{"compound": "hydroxylated monoclinic HfO2(-111), with 2.3 terminal OH and 2.3 bridging OH per nm²", "system": "reaction O-HfCl3* + H2O → O-HfCl2(OH)* + HCl (co-reactant's ligand exchange; following O-H* + HfCl4 → O-HfCl3* + HCl; the grafted Hf is bonded to two O and one OH of the surface), 1.31 nm² cell", "method": "r2SCAN+rVV10", "interatomic distance of the newly created Hf-O bond in the reaction product [angstrom]": 2.08}
{"compound": "α-cristobalite SiO2(101) with 4.9 single silanols per nm²", "system": "reaction Ta-O-H* + HfCl4 → Ta-O-HfCl3* + HCl (next cycle's ligand exchange; following O-H* + TaCl5 → O-TaCl4* + HCl and then O-TaCl4* + H2O → O-TaCl3(OH)* + HCl and then O-TaCl3(OH)* + H2O → O-TaCl2(OH)2* + HCl and then O-TaCl2(OH)2* + H2O → O-TaCl(OH)3* + HCl and then O-TaCl(OH)3* + H2O → O-Ta(OH)4* + HCl; the grafted Ta is bonded to one O and one OH of the surface), 1.63 nm² cell", "method": "r2SCAN+rVV10", "interatomic distance of the newly created Hf-O bond in the reaction product [angstrom]": 2.07}